Crystal	Symmetry	Case	Functional	Remark	Result
4H-SiC(11-20), clean before adsorbing 7.5 S nm⁻²	-	1.07 nm² cell	r2SCAN+rVV10	-	initial mean Bader charge of surface C later bonded to 1 added S -2.76 e; mean Bader charge of surface C bonded to 1 added S, after modification -2.02 e; average initial length of the C–Si back bonds left unbroken by the modification, for surface C atoms that bond to 1 added S 1.793 Å; average backbond length to Si after the modification for surface C bound to 1 of the added S (intact backbonds only) 1.951 Å
bare Si(001) slab with the (2×1) reconstruction	-	band of the antisymmetric Si-Cl stretch of Cl bonded to Si (one mode per cell) at the reacting site after the step SiCl2(g) → SiCl2* (at neighbouring atoms of two dimers in one row (bare Ge and bare Ge)), 2.4 nm² cell	rev-vdW-DF2	not checked against measurements; the product may have lower forms	integrated IR absorption intensity per cell, polarised along the surface normal 54 km/mol
transition state for H diffusion into Si/Ti-terminated Ti5Si3(0001)	-	2.1 H atoms/nm², between its most stable site up to 2.15 Å deep and that 2.15 to 4.3 Å deep	rev-vdW-DF2	-	z(H) − z(top atoms of clean surface) -2.55 Å; H–Ti nearest-neighbour distance 1.83 Å; Bader charge of the hydrogen atom -0.72 e
a-In-Ta-O (In:Ta = 5:1) containing an H_i defect	-	Fermi level at the conduction band minimum, against ½H2	HSE06 (relaxed in HSE06)	a learned potential made the glass; not checked against measurements; single trapped electrons weren't searched, and may be lower in hybrids	intersite standard deviation of the energy of formation at charge -1 (hydride centres only at charge -1) 0.32 eV
fluorite CoSi2 Σ11 (113)[1-10] symmetric tilt boundary with S replacing Co	-	1.07 solute atoms per nm²	DFT-PBEsol	not checked against measurements	segregation energy at the most favourable site relative to the corresponding bulk CoSi2 site, negative if bound -0.64 eV
HfZrO4	Pc	Ta on Hf's site next to interstitial H, an ordered alloy, in its lowest form at each charge	hybrid DFT (HSE06)	not checked against measurements	change in defect formation energy at -1.5% volumetric strain under hydrostatic deformation, charge state -2, Fermi level at the VBM 83 meV; change in defect formation energy at +1.5% volumetric strain under hydrostatic deformation, charge state -2, Fermi level at the VBM -78 meV; formation energy at -2% (001) biaxial strain relative to the unstrained crystal, charge state -2, Fermi level at the valence band maximum -36 meV; formation energy at +2% (001) biaxial strain relative to the unstrained crystal, charge state -2, Fermi level at the valence band maximum -74 meV; strain-induced shift in formation energy for charge state q = -2 with EF at the valence band maximum, uniaxial stress along [100], ε = -1% -51 meV; strain-induced shift in formation energy for charge state q = -2 with EF at the valence band maximum, uniaxial stress along [100], ε = +1% 36 meV
2D SnTe (monolayer, SnS prototype)	-	in a form that is relaxed from a start with the two planes slid opposite ways, and the metals close together between the chalcogens, on the polar form's lattice	DFT (r2SCAN)	not checked against measurements	energy referenced to the polar state 131.56 meV per 4-atom cell
gas-phase dissociative attachment (e + Cr(CO)4(N2) → N2 + Cr(CO)4⁻)	-	-	r2SCAN-D4//ωB97X-D3(BJ)	not checked against measurements	thermodynamic threshold (T = 0 K) -0.96 eV
cassiterite (tin dioxide)	-	tin-site aluminum paired with oxygen-site nitrogen, charge -1, spin 1/2, about C2v symmetry, nucleus: Al with 5 O at 1.92 to 1.97 Å and 1 N at 2.03 Å, part of the defect, 2.03 Å from the atom with the most spin	PBEsol on HSE06 geometries	-	e²qQ/h of ²⁷Al 3.99 MHz; net unpaired spin inside the atomic Voronoi polyhedron -0.005 electrons
Ti on the Si sublattice at the Σ5 (310)[001] symmetric tilt GB of NiSi2 with the fluorite structure	-	substituting for Si 1.2 Å from the boundary plane, one solute atom per 0.92 nm²	DFT (r2SCAN)	not checked against measurements	energy of the segregated solute minus that of the solute on a substitutional site in bulk NiSi2 -0.32 eV
GeH3-H with its Ge-H bond oxidized by H2O2 and F⁻ in aqueous solution	-	3 further explicit waters, etchant at 1 mol/L, its parts already together, one-step oxidation	LC-ωPBE-D3(BJ)/SMD//B3LYP-D4	this method missed its lab check; ωB97M-V's barriers for Ge and SiGe are far above those from measured etch rates	Gibbs energy of activation at 25 °C taken as the largest increase from the reactants or any preceding minimum 186.3 kJ mol⁻¹; per-bond log10 TST rate (rate in s⁻¹) for 1 M preassociated etchant at T = 25 °C -19.8
beta-gallium oxide	C2/m, No. 12	oxygen-site nitrogen paired with hydrogen at an interstitial site, on the O site with 3 Ga neighbours at a mean 1.91 Å, net spin 1 μB at charge +3 and 0 μB at charge +2, in a metastable form at charge +2	HSE06 + one-dimensional multiphonon theory	the pair isn't bound at some charges; the host also self-traps holes; the repulsion is overstated; such values missed their lab check badly, and real capture can be far faster	hole-capture cross section of the +2 charge state at 300 K, direct multiphonon process 4.7e-24 cm²; hole-capture cross section of the +2 charge state at 450 K, direct multiphonon process 6.4e-23 cm²; hole capture coefficient Cp at 300 K by direct multiphonon capture, initial charge state +2 2.8e-17 cm³/s; Ea(σp) near 300 K, q = +2 before capture 0.18 eV
the reactant complex of the gas-phase oxygen transfer IrCl(CO)2 + N2O → IrOCl(CO)2 + N2	-	singlet	ωB97X-D3(BJ)	-	entropy relative to the separated reactants at 298 K and 1 bar -147.1 J/(mol K); q_Hirshfeld (first reactant fragment) -0.18 e
diffusion of the pair of substitutional S and a vacancy on Ni sites along the coincidence interface of NiAl(110) with N-terminated wurtzite AlN(000-1)	-	matched at 8:11 surface cells, rotated by 12.4°, AlN strained by 3.7% and -2.7%	RPBE	the same calculation in r2SCAN missed its lab check; an idealized interface	defect segregation energy with respect to bulk NiAl (negative = bound) -3.36 eV
tetragonal ordered Mg0.5Zn0.5Se	P-4m2, No. 115	zinc-site gadolinium, an ordered alloy	r2SCAN+rVV10 with HSE06 band edges + a hydrogenic model with r2SCAN's band mass	the host's gap may be too narrow; this method missed its lab check; 4f levels left out	charge-state transition level (+/0) referenced to the VBM 2.90 eV; charge-state transition level (+/0) under the CBM 0.04 eV
indium phosphide (InP)	-	indium-site strontium, charge -1, no free-carrier scattering, 1e20 defects/cm³	HSE06 (partly with r2SCAN force constants) + T-matrix and Boltzmann transport	the same calculation in r2SCAN missed its lab check on dopants that give free carriers; the defect's scattering is probably a little low	thermal conductivity (lattice part, 200 K) 32.8 W/mK; thermal conductivity (lattice part, 400 K) 18.9 W/mK; thermal conductivity (lattice part, 600 K) 13.1 W/mK
vacuum-separated ZrO2 (001) slab containing 6 cation planes and constructed from the tetragonal structure (space group P42/nmc)	-	indexed on a 3.6 × 3.6 × 5.2 Å cell, with 1 NH3 taken up on each face per 26 Å² cell	PBEsol on r2SCAN+rVV10 geometries	not checked against measurements; the film left that phase as it relaxed, and what it became depends on the search	slab energy in excess of the bulk crystal and free NH3 at 0 K, divided by the total area of both surfaces 0.505 J/m2; formation energy relative to monoclinic P21/c bulk and gas-phase NH3 at 0 K 214.4 meV per cation
transition state of the gas-phase ligand exchange Ir(hfac)(CO)2 + SiH3N(CH3)2 → Ir(N(CH3)2)(CO)2 + SiH3OC(CF3)(CHC(CF3)(O))	-	singlet path; hfac: hexafluoroacetylacetonate	ωB97X-D3(BJ)	-	bond-breaking Ir···O distance 2.16 Å; Ir–O Mayer BO (bond being broken) 0.15; bond-breaking Si···N distance 1.92 Å; Si–N Mayer BO (bond being broken) 0.74; Ir···N separation in the nascent bond 2.12 Å; BO_Mayer(Ir–N) of the forming bond 0.47
Re_2 cluster on 1L-MoTe2	-	lowest form found, unreacted with the surface	rev-vdW-DF2	the same calculation in r2SCAN+rVV10 missed its lab check; an atom lies within the surface; includes the cost of raising sunken adatoms to the surface; rests on an intact structure that is metastable against reacting with the surface	average adatom–adatom binding energy per atom of the cluster, isolated-adatom reference (positive = attractive) -1.59 eV; ΔE for detaching one adatom to infinite separation on the surface -3.17 eV
gas-phase dissociative ionization e⁻ + InCl(NEt2) → In(NEt2) + Cl⁺ + 2 e⁻	-	-	CCSD(T)//ωB97X-D3(BJ)	not checked against measurements	thermodynamic threshold (T = 0 K) 15.21 eV
OH-terminated a-InGaZnO4, reconstructed, with 6.9 Br/nm² substituted for OH	-	recoil ejection of InBr from the surface, kick along the outward normal to the group InBr as a whole, which has 3 In-O and 2 In-Br bonds to the surface and whose In lies 1.83 Å below the highest atom, 1.16 nm² cell at 0 K, one trajectory after a recoil of 8.896 eV, the departing fragment being the kicked atoms with any ligands that hung on them, less any that have broken away	r2SCAN molecular dynamics	a learned potential made the glass	force pulling the departing fragment back at t = 20.04 fs 3.16 eV/Å; force pulling the departing fragment back at t = 38.04 fs 3.40 eV/Å; force pulling the departing fragment back at t = 59.04 fs 3.08 eV/Å; force pulling the departing fragment back at t = 83.04 fs 2.34 eV/Å; force pulling the departing fragment back at t = 116.04 fs 1.69 eV/Å; force pulling the departing fragment back at t = 152.04 fs 1.29 eV/Å
V_Ga near the interface of pseudomorphic Al0.25Ga0.75N on GaN(0001)	-	1.0 Å into the GaN from interface 1, the Ga face, (0001), of GaN against Al0.25Ga0.75N, at a site bonded to 4 N	hybrid DFT (HSE06)	one site in one model; this method missed its lab check	optical (vertical) defect level for charge -2 → -3, referenced to the valence band edge of GaN 2.91 eV; E(q = -3, geometry of q = -2) − E(q = -3, relaxed geometry) 0.69 eV; optical (vertical) defect level for charge -3 → -2, referenced to the valence band edge of GaN 1.68 eV; E(q = -2, geometry of q = -3) − E(q = -2, relaxed geometry) 0.53 eV; configuration coordinate displacement ΔQ for the -2/-3 transition 1.8 amu^½ Å
amorphous In-Ga-Zn-O (In:Ga:Zn = 5:1:6)	-	O atom (neighbours Zn at 1.98 Å (which has 3 O), Zn at 1.99 Å (4 O), Zn at 2.02 Å (4 O), In at 2.30 Å (6 O); 2.33 Å from the defect) at an O vacancy holding one H (charge +1; as H on metal; the missing O was bonded to 4 Zn; nearest metals Zn at 1.9 Å, Zn at 1.9 Å, Zn at 1.9 Å, Zn at 2.2 Å and Ga at 3.4 Å)	LAK on r2SCAN geometries	such values missed their lab check; a learned potential made the glass	¹⁷O quadrupolar coupling constant C_Q -2.21 MHz; EFG asymmetry parameter η 0.60
amorphous In-Ga-Zn oxide (In:Ga:Zn = 1:3:6)	-	Zn atom (bonded to 4 O; 3.93 Å from the defect) at an O vacancy (charge 0; the missing O was bonded to 4 Zn; nearest metals Zn at 1.6 Å, Zn at 1.8 Å, Zn at 1.9 Å, Zn at 2.6 Å and Ga at 3.5 Å)	DFT (r2SCAN)	such values missed their lab check; a learned potential made the glass	nuclear quadrupole coupling constant C_Q of ⁶⁷Zn 28.8 MHz; EFG asymmetry parameter η 0.18
water attack on the SiN_x model cluster SiF3-NHSiH3 in the aqueous phase with rupture of the Si–N bond	-	4 further explicit waters, in pure water, associative path	PBE0-D3(BJ)/SMD//B3LYP-D4	this method missed its lab check; in ωB97M-V/SMD it lies below a neighboring minimum, so is no barrier from that side	ΔG(separated reactants → TS2) at 25 °C (H transfer) 4.7 kJ mol⁻¹
InSe monolayer, free-standing, with one top-side Se point vacancy and one Zr atom	-	where it lands from above, in a periodic sheet of 63 atoms	r2SCAN+rVV10	-	highest occupied eigenvalue aligned to the electrostatic vacuum potential on the atom's side -5.18 eV; E_LUMO − E_vac (atom side) -4.11 eV
amorphous In-Zn-O with In:Zn = 1:2	-	O atom (bonded to 1 In and 3 Zn; 3.12 Å from the defect) at an O vacancy holding two H (charge 0; as two H on metals; the missing O was bonded to 2 In and 1 Zn; nearest metals Zn at 1.8 Å, In at 1.9 Å, In at 2.4 Å, In at 3.1 Å and Zn at 3.6 Å)	HSE06 on r2SCAN geometries	such values missed their lab check; a learned potential made the glass	¹⁷O quadrupolar coupling constant C_Q -2.20 MHz
cubic ordered In0.25Al0.75P	P-43m, No. 215	aluminum-site lanthanum, an ordered alloy, with the pure elements as reservoirs	rev-vdW-DF2 with HSE06 band edges	not converged with the cell's size; not checked against measurements	formation energy ΔEf with the Fermi level at the center of the bandgap 0.59 eV; defect charge state q (EF at midgap) 0.00 e
zinc oxide (ZnO)	-	zinc-site palladium, charge 0, spin 1, about Cs symmetry, nucleus: O with 4 Zn at 1.97 to 1.99 Å, 5.11 Å from the atom with the most spin, mean of 3 alike	hybrid DFT (HSE06)	-	principal component of A(¹⁷O) with the smallest absolute value -0.75 MHz; ¹⁷O A-tensor eigenvalue of intermediate magnitude -0.76 MHz; largest-magnitude principal value of the ¹⁷O hyperfine tensor -1.82 MHz; core contribution to the ¹⁷O Fermi contact term 0.22 MHz
subsurface N interstitial at the Si-terminated (112) surface of tetragonal WSi2	-	the most weakly bound atom of an adsorbed layer of 9.7 N atoms/nm² (8 per cell), with the others left on the surface, most stable site 2.15 to 4.3 Å deep	rev-vdW-DF2	the layer reconstructs the surface, and other reconstructions may be lower	z(N) − z(top atoms of clean surface) -4.29 Å; N–Si nearest-neighbour distance 1.83 Å; N–W nearest-neighbour distance 2.05 Å; r(N···N) to the closest other N in the layer 4.82 Å; Bader charge of the nitrogen atom -2.11 e
single-layer AgBiP2S6 with the CuInP2S6 structure	-	in a form with no polar shift, on the polar form's lattice	DFT (r2SCAN)	not checked against measurements; it has no polar well	energy relative to the polar phase -0.02 meV per 10-atom cell
bare W(110) substrate	-	ordered monolayer of the phosphonic acid C11H26NO3P (R-PO(OH)2 → RPO3H* + ½ H2, R = 11-aminoundecyl)	rev-vdW-DF2	not checked against measurements; a small difference, which magnifies errors	reaction energy per additional molecule as coverage goes from 3.54 to 4.04 nm⁻² (negative if favourable) -3.7 eV; reaction energy per additional molecule as coverage goes from 4.04 to 4.72 nm⁻² (negative if favourable) -5.0 eV